Within rev-vdW-DF2, PF3 on Co/Si-terminated CoSi2(110) is found to have a d_min(P–Co), adsorbate P to surface Co of 2.09 Å and a d_F–P of the adsorbed species of 1.58 Å.